Calculated properties

When the reaction AlCpI* → Al(Cp)* + I* on Al-terminated NiAl(100) is calculated with rev-vdW-DF2 (remark: this method missed its lab check; an adsorbate's ring lies on the surface, and has nearly left its metal), the activation barrier from the adsorbed reactant is 0.15 eV.
We ran optB88-vdW//rev-vdW-DF2 on the reaction Al(N(CH3)2)(dmap)* → Al(N(CH3)2)* + dmap* on Al/Cu-terminated η2-CuAl(001) (axes b < c < a) (dmap: 1-dimethylamino-2-propoxide) (remark: the same calculation in rev-vdW-DF2 missed its lab check) and found that its activation barrier from the adsorbed reactant is 1.85 eV.
We ran r2SCAN+rVV10//rev-vdW-DF2 on the reaction Ru(Me-amd)2(CO)2* → Ru(CH3NC(CH3)NCH2)(Me-amd)(CO)2* + H* on Ru(10-15) precovered with 5.9 Al per nm² (1.69 nm² cell, Me-amd: N,N'-dimethylacetamidinate) (remark: the same calculation in rev-vdW-DF2 missed its lab check on clean surfaces' barriers) and found that its activation barrier from the adsorbed reactant is 0.87 eV and its energy of the transition state relative to the gas-phase reactant is -3.85 eV.
When the elementary step RuH(PF$_3$)* → RuH* + PF$_3$* on RuAl(110) with mixed Al/Ru termination is calculated with rev-vdW-DF2 (remark: this method missed its lab check; a ligand is bound by another atom than usual; the saddle has no imaginary mode on a rigid slab), the activation barrier from the adsorbed reactant is 0.11 eV.
When the reaction Rh(CH2CHCH2)3* → Rh(CH2CHCH2)2(CH2CHCH)* + H* on Rh(211) precovered with 11.2 H per nm² (1.78 nm² cell) is calculated with r2SCAN+rVV10//rev-vdW-DF2 (remark: the same calculation in rev-vdW-DF2 missed its lab check on clean surfaces' barriers; only an estimate, as no saddle converged; the slab's lower magnetic state isn't used), the activation barrier from the adsorbed reactant is 0.28 eV and the energy of the transition state less that on the clean surface, both relative to the gas is 1.49 eV.
We ran rev-vdW-DF2 on the dissociation of adsorbed Ni(CO)$_4$ into adsorbed Ni(CO)$_3$ and CO on mixed Ni/Si-terminated NiSi(111) precovered with 7.8 nickel atoms per nm² (supercell area of 1.16 nm²) (remark: this method missed its lab check on clean surfaces' barriers; an adsorbed state may be short-lived; it may split as it lands; the saddle is mainly another motion than the bond's breaking) and found that its activation barrier from the adsorbed reactant is 0.05 eV.
When the reaction HCOOH* → HCO* + OH* on Mo(110) precovered with 1.1 PhMe per nm² (supercell area of 1.75 nm²) is calculated with RPBE//rev-vdW-DF2, the activation barrier from the adsorbed reactant is 0.35 eV and the reverse activation barrier from the separately adsorbed products is 1.72 eV.
We ran RPBE//rev-vdW-DF2 on the reaction AlH3(N(CH3)3)* → AlH3* + N(CH3)3* on Al-terminated Al3Ta(110) precovered with 15.1 F per nm² (supercell area of 1.4 nm²) (remark: the surface itself rearranges; the layer rearranges into a lower form than its reference; an adsorbed state may be short-lived; the layer has a lower arrangement that the search missed; counts from the reactant's rearranged layer; the top may be too high, as its layer is in a higher form than the reactant's; the search may have missed a lower arrangement of the layer; may include a further rebuilding of the surface; only an estimate, as no saddle converged) and found that its activation barrier from the adsorbed reactant is 0.32 eV.
When the dissociation of SiF$_3$N(CH$_3$)$_2$* into SiF$_2$N(CH$_3$)$_2$* and F* on the Si-terminated HfSi(210) surface (lattice parameters b < c < a) is calculated with RPBE//rev-vdW-DF2 (remark: the barrier may be too low, as DFT didn't follow the whole path; DFT didn't follow the whole path; the reactant is unbound in this method, so this means little), the activation barrier from the adsorbed reactant is 0.42 eV.
When the elementary step SiClN(CH$_3$)$_2$* → N(CH$_3$)$_2$* + SiCl* on Ti$_5$Si$_3$(0001) with mixed Si/Ti termination is calculated with RPBE//rev-vdW-DF2 (remark: the program warned about an electronic state), the activation barrier from the adsorbed reactant is 1.22 eV.
We ran RPBE//rev-vdW-DF2 on the reaction Cu(hfac)(cod)* → Cu(cyclo[CH2CH2CHCHCH2CHCHCH])(hfac)* + H* on Al-terminated θ-CuAl2(001) precovered with 1.6 hfac per nm² (1.83 nm² cell, cod: 1,5-cyclooctadiene, hfac: hexafluoroacetylacetonate) (remark: the surface itself rearranges; the layer rearranges into a higher form than its reference, and a lower one may exist; an adsorbed state may be short-lived; it may split as it lands; the barrier may be far too high, as the path may not begin at the reactant's lowest pose; the barrier may be too low, as DFT didn't follow the whole path; the reactant is unbound in this method, so this means little) and found that its activation barrier from the adsorbed reactant is 1.62 eV.
When the reaction Hf(NH2)CpCl2* → HfCp(NH)Cl2* + H* on Hf/N-terminated HfN(100) is calculated with RPBE//rev-vdW-DF2 (remark: the barrier may be too low, as DFT didn't follow the whole path), the activation barrier from the adsorbed reactant is 0.98 eV.
We ran r2SCAN+rVV10//rev-vdW-DF2 on the reaction CH3CH(CH3)OH* → CH3CH(CH3)O* + H* on Ir(111) precovered with 2.9 PF3 per nm² (1.03 nm² cell) (remark: the same calculation in rev-vdW-DF2 missed its lab check on clean surfaces' barriers) and found that its activation barrier from the adsorbed reactant is 0.78 eV and its energy of the transition state less that on the clean surface, both relative to the gas is -0.01 eV.
When SiHCl$_3$* dissociation to SiHCl$_2$* + Cl* on the (112) face of Si-terminated tetragonal WSi$_2$ carrying 9.6 CO per nm² (supercell area of 1.24 nm²) is calculated with r2SCAN+rVV10//rev-vdW-DF2 (remark: the same calculation in rev-vdW-DF2 missed its lab check on clean surfaces' barriers; the surface itself rearranges; the layer rearranges into a lower form than its reference; the layer has a lower arrangement that the search missed; counts from the reactant's rearranged layer; the top may be too high, as its layer is in a higher form than the reactant's; the search may have missed a lower arrangement of the layer; may include a further rebuilding of the surface; the layer is metastable), the activation barrier from the adsorbed reactant is 1.29 eV.
When the reaction AlCpCl* → AlCl* + (Cp)* on Al-terminated Ni2Al3(10-11) is calculated with RPBE//rev-vdW-DF2 (remark: the saddle has no imaginary mode on a rigid slab), the activation barrier from the adsorbed reactant is 0.38 eV.
We ran RPBE//rev-vdW-DF2 on the elementary step SiCl$_3$N(CH$_3$)$_2$* → N(CH$_3$)$_2$* + SiCl$_3$* on CoSi$_2$(110) with mixed Co/Si termination (remark: DFT didn't follow the whole path; the reactant is unbound in this method, so this means little) and found that its activation barrier from the adsorbed reactant is 0.94 eV.
We ran r2SCAN+rVV10//rev-vdW-DF2 on the reaction H2* → 2 H* on Si-terminated MnP-type RhSi(011) (axes b < a < c) precovered with 8.8 Cl per nm² (supercell area of 1.58 nm²) (remark: the same calculation in rev-vdW-DF2 missed its lab check on clean surfaces' barriers) and found that its activation barrier from the adsorbed reactant is 0.01 eV, its reverse activation barrier from the separately adsorbed products is 0.71 eV and its energy of the transition state relative to the gas-phase reactant is -0.21 eV.
When the reaction TaCp(CO)2* → Ta(CO)2* + (Cp)* on N-terminated ε-TaN(10-11) is calculated with r2SCAN+rVV10//rev-vdW-DF2 (remark: the same calculation in rev-vdW-DF2 missed its lab check; a pose with a barely broken bond is lower; a much lower path may exist), the activation barrier from the adsorbed reactant is 1.18 eV.
When the reaction SiF4* → SiF3* + F* on Pt(111) is calculated with r2SCAN+rVV10//rev-vdW-DF2 (remark: the same calculation in rev-vdW-DF2 missed its lab check), the activation barrier from the adsorbed reactant is 1.00 eV and the energy of the transition state relative to the gas-phase reactant is 0.67 eV.
We ran r2SCAN+rVV10//rev-vdW-DF2 on AlH(CH$_3$)$_2$(a) → Al(CH$_3$)$_2$(a) + H(a) on Al-terminated Al$_3$Ti(110) predosed to a coverage of 10.0 Cl atoms/nm² (supercell area of 1.4 nm²) (remark: the same calculation in rev-vdW-DF2 missed its lab check on clean surfaces' barriers; the surface itself rearranges; an adsorbed state may be short-lived; the layer has a lower arrangement that the search missed; the barrier may be far too high, as the path may not begin at the reactant's lowest pose; the saddle has no imaginary mode on a rigid slab; may include a further rebuilding of the surface) and found that its activation barrier from the adsorbed reactant is 0.58 eV.
When the reaction Si3H8* → SiH3SiH2* + SiH3* on Si-terminated NbSi2(10-12) precovered with 9.1 Cl per nm² (1.53 nm² cell) is calculated with r2SCAN+rVV10//rev-vdW-DF2 (remark: the same calculation in rev-vdW-DF2 missed its lab check on clean surfaces' barriers; the surface itself rearranges; an adsorbed state may be short-lived; it may split as it lands; the layer has a lower arrangement that the search missed; the layer rearranges into a higher form than its reference, and a lower one may exist; the search may have missed a lower arrangement of the layer; may include a further rebuilding of the surface; getting through the layer probably has a higher barrier; only an estimate, as no saddle converged), the activation barrier from the adsorbed reactant is 1.70 eV.
When the reaction Si3H8* → SiH3SiH2SiH2* + H* on Si-terminated Mo3Si(110) precovered with 8.9 Cl per nm² (1.35 nm² cell) is calculated with optB88-vdW//rev-vdW-DF2 (remark: the same calculation in rev-vdW-DF2 missed its lab check on clean surfaces' barriers; the barrier may be too high, as the path starts above the reactants' lowest state; the saddle has no imaginary mode on a rigid slab; the layer rearranges into a higher form than its reference, and a lower one may exist; the barrier may be too low, as DFT didn't follow the whole path), the activation barrier from the adsorbed reactant is 1.73 eV and the energy of the transition state relative to the gas-phase reactant is 1.24 eV.
When MoOCl$_4$* dissociation to MoOCl$_3$* + Cl* over Cl-precovered (6.5 nm⁻²), Si-terminated tetragonal MoSi$_2$(112) (supercell area of 1.24 nm²) is calculated with RPBE//rev-vdW-DF2 (remark: the surface itself rearranges; the layer rearranges into a higher form than its reference, and a lower one may exist; an adsorbed state may be short-lived; the saddle has no imaginary mode on a rigid slab; may include a further rebuilding of the surface; the reactant is unbound in this method, so this means little), the activation barrier from the adsorbed reactant is 2.28 eV.
When the reaction TiO(CH3CH(CH3)O)* → Ti(CH3CH(CH3)O)* + O* on N/Ti-terminated TiN(100) is calculated with rev-vdW-DF2 (remark: this method missed its lab check), the activation barrier from the adsorbed reactant is 2.77 eV.
When the reaction Ni(CH2CHCH2)2* → Ni(CH2CHCH2)(CH2CCH2)* + H* on Si-terminated NiSi2(111) precovered with 15.6 Si per nm² (1.15 nm² cell) is calculated with rev-vdW-DF2 (remark: this method missed its lab check on clean surfaces' barriers; the barrier may be too low, as DFT didn't follow the whole path), the activation barrier from the adsorbed reactant is 1.87 eV, the energy of the transition state relative to the gas-phase reactant is -0.10 eV and the energy of the transition state less that on the clean surface, both relative to the gas is 1.37 eV.
We ran RPBE//rev-vdW-DF2 on the reaction Mo((CH3)3CN)2(N(CH3)2)* → Mo((CH3)3CN)2* + N(CH3)2* on Si-terminated Mo5Si3(110) and found that its activation barrier from the adsorbed reactant is 0.02 eV.